DFT results

| crystal | space group | case | method | remark | calculated energy band gap [eV] | experiment |
|---|---|---|---|---|---|---|
| OsPd8 | I4/mmm | - | DFT (r2SCAN) | - | 0.00 | - |
| strontium scandium carbide (Sr4Sc2C) | I4_1/amd, tetragonal | P = 3 GPa | DFT (PBEsol) | - | 0.00 | - |
| scandium manganese germanide (ScMn2Ge4) | I4/mmm, tetragonal | - | HISS | - | 0.00 | - |
| lead cadmium telluride (Pb3CdTe4) | R-3m, rhombohedral | - | hybrid DFT (HSE06) | - | 0.81 | - |
| rubidium silver bromide (RbAgBr3) | I4/m, tetragonal | - | hybrid DFT (HSE06) | - | 0.00 | - |
| Cd3Zn3SSe5 | Cm | - | DFT (r2SCAN) | - | 1.44 | - |
| InGa3Al4As8 | C2 | at 1.5 GPa | vdW-DF-C09 | - | 0.99 | - |
| zirconium telluride (Zr2Te) | P6_3/mmc, hexagonal | - | DFT (r2SCAN) | - | 0.00 | - |
| lead cadmium beryllium sulfide (Pb2CdBeS4) | P3m1, trigonal | same cell size and shape as Pb2CdBeSe4 | r2SCAN+rVV10 | - | 0.95 | - |
| Hg3S2Te | Imm2 | - | mBEEF | - | 0.00 | - |
| vanadium ruthenium tungsten nitride (VRu2WN4) | P3m1, trigonal | - | PBEsol+DMFT | - | 0.00 | - |
| BaAgBr6 | R-3m | - | DFT (PBEsol) | - | 0.00 | - |
| C13H10N4Se5 | C2 | - | RS-DDH | - | 1.71 | - |
| C6H18Cr2N12 | R-3, rhombohedral | uniaxial [1-100] strain of -1.6% | r2SCAN0 | - | 6.05 | - |
| Pb5CdSeTe5 | P3m1, trigonal | - | HSE03 | - | 1.02 | - |
| potassium nickel hydride (K2NiH4) | I4/mmm, tetragonal | +1.5% shear, axes [001] and [100] | SCAN+rVV10 | - | 1.63 | - |
| Cs2NaCoC6N6 | Fm-3m, cubic | (001) biaxial strain, ε = +2.4% | hybrid DFT (HSE06) | - | 6.77 | - |
| δ-AuSn | - | +2% biaxial strain parallel to (0001), zero out-of-plane strain | HSEsol | - | 0.00 | unstrained AuSn (B8_1, P63/mmc): band gap 0 eV (a metal, no gap) |
| uranium iron silicide (UFe4Si4) | I4/m, tetragonal | (001) biaxial strain, ε = +2.4% | hybrid DFT (HSE06) | not the ground state | 0.00 | - |
| Bi6S2Te7 | C2/m, monoclinic | -4.5% biaxial strain parallel to (100), zero out-of-plane strain | DFT (LDA) | - | 0.18 | - |
| Mn2AlZn intermetallic | P4/mmm, tetragonal | - | HISS | - | 0.00 | - |
| niobium oxide (NbO) | P4/nmm, tetragonal | same cell size and shape as VO | DFT (PBEsol) | - | 0.00 | unstrained NbO (NaCl type, Pm-3m): band gap 0 eV (a metal, no gap) |
| Pt2Pd5 intermetallic | C2/m, monoclinic | - | DFT (LDA) | - | 0.00 | - |
| C11H7AuIN | P-1, triclinic | P = 8 GPa | mBEEF | - | 2.19 | - |
| HfZrNi2Au intermetallic | Cmmm, orthorhombic | (001) biaxial strain, ε = +2% | hybrid DFT (HSE06) | - | 0.00 | - |
| SrRuCoO6 | P312 | - | PBEsol+DMFT | - | 0.00 | - |
| sodium gallium sulfide (NaGaS2) | I-42d, tetragonal | - | SCAN0 | - | 4.78 | - |
| Hg3SSe2 | P3m1, trigonal | same cell size and shape as Cd3SSe2 | MVS | - | 0.46 | - |
| SbInF6 | R-3, rhombohedral | - | sX-LDA | doubtful: it relaxed to a cell whose proportions differ from the given one's by over 8% | 3.88 | - |
| Pt | R-3m, rhombohedral | (0001) biaxial strain, ε = -2% | DFT (r2SCAN) | - | 0.00 | unstrained Pt (phase not stated): band gap 0 eV (a metal, no gap) |
| CsHTe | P2_1/m, monoclinic | P = 1 GPa | hybrid DFT (HSE06) | - | 2.62 | - |
| Mo | - | - | SG4 | - | 0.00 | band gap 0 eV (a metal, no gap) |